Computed values

the C54 TiSi2(001)/TiN(111) (N-terminated) coincidence interface with Sb at a substitutional Si site (substituting on the most open Si site, one solute atom per 1.38 nm², matched at 7:19 surface cells, rotated by 4.2°, TiN strained by -3.1% and -3.6%, with a the shortest axis and c the longest) was studied in r2SCAN (remark: not checked against measurements; an idealized interface, with no sites tried inside the TiN), where its ΔE_seg from a substitutional site in bulk TiSi2 (negative = attractive) equals -0.53 eV.

Ta on the Si site at the (113) twin boundary in C54 TiSi2 (substituting on the most open Si site, one solute atom per 0.72 nm², with a the shortest axis and c the longest) was studied in r2SCAN (remark: not checked against measurements), where its ΔE_seg from a substitutional site in bulk TiSi2 (negative = attractive) equals -2.02 eV.

Within r2SCAN, substitutional W on a Si site at the C54 TiSi2(001)/Ru(0001) coincidence interface (substituting on the most open Si site, one solute atom per 0.79 nm², matched at 1:3 surface cells, rotated by 29.9°, Ru strained by 2% and 1.4%, with a the shortest axis and c the longest) (remark: not checked against measurements; an idealized interface, with no sites tried inside the Ru) is found to have a ΔE_seg from a substitutional site in bulk TiSi2 (negative = attractive) of -0.17 eV.

Within r2SCAN, Co in place of Si at the coincidence-lattice heterointerface of C54 TiSi2(001) and Si-terminated 3C-SiC(111) (in place of Si, 3.2 Å from the interface plane, 0.59 nm² per solute atom, 3:7 surface-cell supercell match, 10.7° in-plane twist, strain of 1.6% and 1% applied to SiC, a < b < c) (remark: not checked against measurements; an idealized interface, with no sites tried inside the SiC) is found to have a ΔE_seg from a substitutional site in bulk TiSi2 (negative = attractive) of -1.43 eV.

Within r2SCAN, Mn replacing Si at the N-terminated wurtzite AlN(000-1)/C54 TiSi2(001) coincidence interface (1 solute per 0.79 nm², 4:9 surface-cell coincidence, twist 0.1°, AlN strain 2.5% and 1.9%, axes set so that a < b < c) (remark: not checked against measurements; an idealized interface, with no sites tried inside the AlN) is found to have an energy change on moving the solute from a substitutional site in bulk TiSi2 to the most stable segregation site of -1.73 eV.

Mn substituting for Ti at the coincidence interface of C54 TiSi2(001) with two sheets of graphene (one solute per 0.59 nm², 1:4 surface-cell ratio, relative rotation 0.1°, graphene under -2.8% and -3.4% strain, lattice constants a < b < c) was studied in RPBE+D4 (remark: not checked against measurements; an idealized interface, with no sites tried inside the graphene), where its energy change on moving the solute from a substitutional site in bulk TiSi2 to the most stable segregation site equals -0.18 eV.